DFT results

compound & case & functional & result \\
\hline
Al(N(CH3)2) adsorbed on Al/Co-terminated CoAl(110) & - & rev-vdW-DF2 & nearest-neighbour Al_ads–Co_surf distance 2.36 angstrom; d$_{min}$(Al_ads-Al_surf) 2.75 angstrom; Al–N bond distance in the adsorbate 1.78 angstrom; C–N bond distance in the adsorbate 1.45 angstrom \\
Al(NMe2)3 adsorbed on bare CoSi2(111), ending in a Si-Co-Si trilayer & coverage 0.91 per nm², intact & rev-vdW-DF2 & shortest interfacial Al-Co bond, adsorbate Al to substrate Co 2.44 angstrom \\
AlMeCl2 adsorbed on bare Co(0001) & coverage 1.19 per nm², reacted: split into AlCH3 (on Co) and 2 × Cl (on Co), 2 Al-Cl bonds opened & rev-vdW-DF2 & shortest interfacial Al-Co bond, adsorbate Al to substrate Co 2.41 angstrom \\